Calculated properties

Task: estimate the HSE06 result for AlGa3N3P (#8).
Answer: mixing enthalpy with respect to Cm Ga4N3P and Cm Al4N3P -3.437 meV atom⁻¹